monoclinic hafnium oxide (space group P2_1/c), W(Hf)–C(O) complex, charge +1, spin 1/2, on the O site with 4 Hf at a mean 2.20 Å, about C1 symmetry, nucleus: O with 1 W at 1.96 Å and 2 Hf at 2.15 to 2.16 Å, 2.62 Å from the atom with the most spin | HSE06 (remark: this charge is never the stable one) | integrated p spin density inside the atomic PAW sphere: 0.023 electrons
alpha-alumina, La(Al)–F(O) complex, charge 0, spin 1/2, about C1 symmetry, nucleus: O with 4 Al at 1.86 to 1.98 Å, 1.9 Å from the atom with the most spin | HSE06 (remark: this charge is never the stable one) | integrated p spin density inside the atomic PAW sphere: 0.018 electrons